| compound | symmetry | functional | result |
|---|---|---|---|
| ZrAu₃Zn₂ | P3̄m1, no. 164 | r2SCAN | imaginary part of the interband dielectric function at 3 eV 13; imaginary part of the interband dielectric function at 5 eV 7.9 |
| MgZr₂S₄ | P2/m, no. 10 | r2SCAN | imaginary part of the interband dielectric function at 3 eV 4.3; imaginary part of the interband dielectric function at 5 eV 5.9 |
| Ta₃Nb₂W₄ | C2/m, no. 12 | r2SCAN | imaginary part of the interband dielectric function at 3 eV 19; imaginary part of the interband dielectric function at 5 eV 21 |
| La₂Y₃Ru₂ | C2/m, no. 12 | r2SCAN | imaginary part of the interband dielectric function at 0.5 eV 67; imaginary part of the interband dielectric function at 0.75 eV 52; imaginary part of the interband dielectric function at 1 eV 40; imaginary part of the interband dielectric function at 1.25 eV 32; imaginary part of the interband dielectric function at 1.5 eV 25; imaginary part of the interband dielectric function at 2 eV 21 |
| PdAl3 | Pnma | r2SCAN | imaginary part of the interband dielectric function at 0.5 eV 45; imaginary part of the interband dielectric function at 0.75 eV 25; imaginary part of the interband dielectric function at 1 eV 17; imaginary part of the interband dielectric function at 1.25 eV 18; imaginary part of the interband dielectric function at 1.5 eV 25; imaginary part of the interband dielectric function at 2 eV 27 |
| AmOI | P4/nmm, no. 129 | r2SCAN+rVV10 | imaginary part of the interband dielectric function at 0.5 eV 5.2; imaginary part of the interband dielectric function at 0.75 eV 5.8; imaginary part of the interband dielectric function at 1 eV 2.7; imaginary part of the interband dielectric function at 1.25 eV 1.2; imaginary part of the interband dielectric function at 1.5 eV 0.57; imaginary part of the interband dielectric function at 2 eV 0.80 |
| Fe3Pt | Fm-3m | r2SCAN | imaginary part of the interband dielectric function at 0.5 eV 97; imaginary part of the interband dielectric function at 0.75 eV 56; imaginary part of the interband dielectric function at 1 eV 28; imaginary part of the interband dielectric function at 1.25 eV 25; imaginary part of the interband dielectric function at 1.5 eV 26; imaginary part of the interband dielectric function at 2 eV 16 |
| Ba4SrInGa5 | P-6m2 | r2SCAN | imaginary part of the interband dielectric function at 0.5 eV 32; imaginary part of the interband dielectric function at 0.75 eV 24; imaginary part of the interband dielectric function at 1 eV 27; imaginary part of the interband dielectric function at 1.25 eV 28; imaginary part of the interband dielectric function at 1.5 eV 18; imaginary part of the interband dielectric function at 2 eV 17 |
| Yb₃Pt₂Ga₉ | Immm, no. 71 | r2SCAN | imaginary part of the interband dielectric function at 0.5 eV 65; imaginary part of the interband dielectric function at 0.75 eV 55; imaginary part of the interband dielectric function at 1 eV 35; imaginary part of the interband dielectric function at 1.25 eV 28; imaginary part of the interband dielectric function at 1.5 eV 37; imaginary part of the interband dielectric function at 2 eV 28 |
| Sr5Zn4Ga | P4/mmm | r2SCAN | imaginary part of the interband dielectric function at 0.5 eV 66; imaginary part of the interband dielectric function at 0.75 eV 44; imaginary part of the interband dielectric function at 1 eV 20; imaginary part of the interband dielectric function at 1.25 eV 12; imaginary part of the interband dielectric function at 1.5 eV 11; imaginary part of the interband dielectric function at 2 eV 12 |
| YAgAl | C2/m, no. 12 | r2SCAN | imaginary part of the interband dielectric function at 3 eV 7.9; imaginary part of the interband dielectric function at 5 eV 7.8 |
| La₂Ni₂Al | Cmmm, no. 65 | r2SCAN | imaginary part of the interband dielectric function at 3 eV 12; imaginary part of the interband dielectric function at 5 eV 6.0 |
| Mg₃TiPd₂ | Fd3̄m, no. 227 | r2SCAN | imaginary part of the interband dielectric function at 3 eV 11; imaginary part of the interband dielectric function at 5 eV 6.0 |
| Cu₂MnGe | P4/mmm, no. 123 | r2SCAN | imaginary part of the interband dielectric function at 0.5 eV 41; imaginary part of the interband dielectric function at 0.75 eV 45; imaginary part of the interband dielectric function at 1 eV 61; imaginary part of the interband dielectric function at 1.25 eV 38; imaginary part of the interband dielectric function at 1.5 eV 28; imaginary part of the interband dielectric function at 2 eV 22 |
| CoNi₉Ga₂ | P4/mmm, no. 123 | r2SCAN | imaginary part of the interband dielectric function at 3 eV 11; imaginary part of the interband dielectric function at 5 eV 6.0 |
| Ca₂Cu₃GaGe₄ | P4̄m2, no. 115 | r2SCAN | imaginary part of the interband dielectric function at 0.5 eV 39; imaginary part of the interband dielectric function at 0.75 eV 25; imaginary part of the interband dielectric function at 1 eV 18; imaginary part of the interband dielectric function at 1.25 eV 11; imaginary part of the interband dielectric function at 1.5 eV 13; imaginary part of the interband dielectric function at 2 eV 16 |
| Pd2Cu5Au2 | C2/m | r2SCAN | imaginary part of the interband dielectric function at 3 eV 8.5; imaginary part of the interband dielectric function at 5 eV 5.4 |
| Sc₃Pd₄Cu | R3̄m, no. 166 | r2SCAN | imaginary part of the interband dielectric function at 3 eV 8.5; imaginary part of the interband dielectric function at 5 eV 11 |
| CaPt5As2 | Immm | r2SCAN | imaginary part of the interband dielectric function at 3 eV 11; imaginary part of the interband dielectric function at 5 eV 7.1 |
| Y₂RhIr | P4/mmm, no. 123 | r2SCAN | imaginary part of the interband dielectric function at 3 eV 8.2; imaginary part of the interband dielectric function at 5 eV 11 |
| SnSb11 | P3m1 | r2SCAN+rVV10 | imaginary part of the interband dielectric function at 0.5 eV 72; imaginary part of the interband dielectric function at 0.75 eV 34; imaginary part of the interband dielectric function at 1 eV 58; imaginary part of the interband dielectric function at 1.25 eV 65; imaginary part of the interband dielectric function at 1.5 eV 63; imaginary part of the interband dielectric function at 2 eV 51 |
| V₃Zn₂C | P4₁32, no. 213 | r2SCAN | imaginary part of the interband dielectric function at 3 eV 14; imaginary part of the interband dielectric function at 5 eV 12 |
| HfNbS₄ | C2/m, no. 12 | r2SCAN+rVV10 | imaginary part of the interband dielectric function at 0.5 eV 3.0; imaginary part of the interband dielectric function at 0.75 eV 1.4; imaginary part of the interband dielectric function at 1 eV 1.1; imaginary part of the interband dielectric function at 1.25 eV 1.8; imaginary part of the interband dielectric function at 1.5 eV 4.7; imaginary part of the interband dielectric function at 2 eV 8.6 |
| RbPTeSe3 | C2/m | r2SCAN+rVV10 | imaginary part of the interband dielectric function at 0.5 eV 4.2; imaginary part of the interband dielectric function at 0.75 eV 3.4; imaginary part of the interband dielectric function at 1 eV 2.8; imaginary part of the interband dielectric function at 1.25 eV 1.9; imaginary part of the interband dielectric function at 1.5 eV 1.7; imaginary part of the interband dielectric function at 2 eV 1.1 |